DFT results

| Compound | Symmetry | System | Theory | Remark | Result |
|---|---|---|---|---|---|
| hexagonal SrLa₂Cu₆ | P6/mmm | (101̄0) slab, film thickness 19.1 Å | HSEsol | - | density of states within about 0.2 eV of the Fermi energy 0.603 states/eV per atom |
| rhombohedral ZrTi₂Ni₉ | R3̄m | (0001) slab, film thickness 18.7 Å | PBEsol | - | density of states within about 0.2 eV of the Fermi energy 0.352 states/eV per atom |
| Sc2Se | Pnma | (100) surface, 3.6 Å film | vdW-DF3-opt1 | - | density of states within about 0.2 eV of the Fermi energy 1.744 states/eV per atom |
| orthorhombic Pd₂PtSn₂ | Cmc2₁ | (100) slab, film thickness 6.5 Å | r2SCAN+D3(BJ)-ATM | doubtful | density of states within about 0.2 eV of the Fermi energy 0.372 states/eV per atom |
| Ir3Co2 | R-3m | (10-11) surface, 9.2 Å film | PBEsol | - | density of states within about 0.2 eV of the Fermi energy 1.465 states/eV per atom; degree of spin polarisation around E_F -20.91 %; maximum local spin moment 1.715 Bohr magnetons |
| La5PSb4 | I4/mmm | (110) surface, 12.7 Å film | r2SCAN | - | density of states within about 0.2 eV of the Fermi energy 0.054 states/eV per atom |
| tetragonal Ta₄Mo | I4/m | (100) slab, film thickness 7.3 Å | r2SCAN+D3(BJ) | - | density of states within about 0.2 eV of the Fermi energy 0.914 states/eV per atom |
| tetragonal V₃Rh₂Pt | P4/mmm | (110) slab, film thickness 5.7 Å | optB88-vdW | - | density of states within about 0.2 eV of the Fermi energy 1.226 states/eV per atom |
| BaZrP2 | R-3m | (11-20) surface, 5.9 Å film | r2SCAN | - | density of states within about 0.2 eV of the Fermi energy 0.496 states/eV per atom |
| monoclinic Ba₄PoI₄ | C2/m | - | N12 | - | density of states within about 0.2 eV of the Fermi energy 0.487 states/eV per atom |
| trigonal Rh₂Co | P3̄m1 | (101̄0) slab, film thickness 6.8 Å | PBEsol | - | density of states within about 0.2 eV of the Fermi energy 1.642 states/eV per atom; degree of spin polarisation around E_F -13.47 %; maximum local spin moment 1.941 Bohr magnetons |
| Mg5AgIn4 | P4/mmm | - | r2SCAN | - | density of states within about 0.2 eV of the Fermi energy 0.354 states/eV per atom |
| orthorhombic NiSnSb | Pmn2₁ | (100) slab, film thickness 10.3 Å | PBEsol | - | density of states within about 0.2 eV of the Fermi energy 0.545 states/eV per atom |
| hexagonal HfNi₃Ge₂ | P6₃/mmc | (101̄0) slab, film thickness 7.0 Å | HSE06 | - | density of states within about 0.2 eV of the Fermi energy 0.396 states/eV per atom |
| tetragonal V₅Al₄ | I4/mmm | (110) slab, film thickness 6.1 Å | HSE06 | - | density of states within about 0.2 eV of the Fermi energy 0.546 states/eV per atom |
| hexagonal Sn | P6₃/mmc | - | r2SCAN+D3(BJ) | - | density of states within about 0.2 eV of the Fermi energy 0.026 states/eV per atom |
| BaRhIn₂ | - | (001) film, thickness of about 8 Å, with substitution of the outermost In by Ga | LDA | - | density of states within about 0.2 eV of the Fermi energy 0.425 states/eV per atom |
| trigonal SrY₂S₃ | P3̄m1 | (112̄0) slab, film thickness 7.9 Å | PBEsol | - | density of states within about 0.2 eV of the Fermi energy 0.544 states/eV per atom |
| DyAg2In | Fm-3m | - | r2SCAN | - | density of states within about 0.2 eV of the Fermi energy 2.162 states/eV per atom; mean magnitude of the group velocity on the Fermi surface 1.430 10⁵ m/s; degree of spin polarisation around E_F -83.21 %; maximum local spin moment 4.653 Bohr magnetons |
| Cu3Au-type ZrPt₃ | - | - | r2SCAN+D3(BJ) | - | density of states within about 0.2 eV of the Fermi energy 0.152 states/eV per atom; mean magnitude of the group velocity on the Fermi surface 3.971 10⁵ m/s |
| orthorhombic AlSn₄ | Ccce | (001) slab, film thickness 13.2 Å | LDA | doubtful | density of states within about 0.2 eV of the Fermi energy 0.492 states/eV per atom |
| orthorhombic TiPt₂ | Immm | - | HSE06 | - | density of states within about 0.2 eV of the Fermi energy 0.385 states/eV per atom; mean magnitude of the group velocity on the Fermi surface 5.917 10⁵ m/s |
| tetragonal U₂N₂Te | I4/mmm | - | SCAN+rVV10 | - | density of states within about 0.2 eV of the Fermi energy 1.105 states/eV per atom; degree of spin polarisation around E_F 99.99 %; maximum local spin moment 1.947 Bohr magnetons |
| cubic Zr₃Sn | Pm3̄m | (111) slab, film thickness 15.3 Å | PBEsol | - | density of states within about 0.2 eV of the Fermi energy 1.211 states/eV per atom |